DFT results

r2SCAN predicts that ScZrTc3Ru intermetallic (#186) has a formation enthalpy of -0.40 eV/atom. r2SCAN gives HfZrN2 (R-3m) a formation enthalpy of -1.92 eV/atom. r2SCANh gives SrCaTa2Nb2O12 (#13) a formation enthalpy of -3.20 eV/atom. PBEsol gives SrScSi (strontium scandium silicide) (#129) a formation enthalpy of -0.51 eV/atom.